Computed values

| Formula | Symmetry | Theory | Density of states within about 0.2 eV of the Fermi level [states/eV per atom] |
|---|---|---|---|
| hexagonal WMoN₂ | No. 194 | SCAN | 0.326 |